Calculated properties

Task: estimate the r2SCAN+rVV10 result for a bilayer of GaSe-type GaInSe2 (Se-In-Ga-Se from the bottom) on GaSe-type GaInSe2 (Se-Ga-In-Se from the bottom) in AbbA AccA stacking (stacking notation starts at the bottom, capitals mark anions) (remark: not checked against measurements).
Answer: stacking energy relative to AbbA BaaB 71.98 meV per unit cell and vertical distance between the nearest atomic planes of adjacent layers 3.847 Å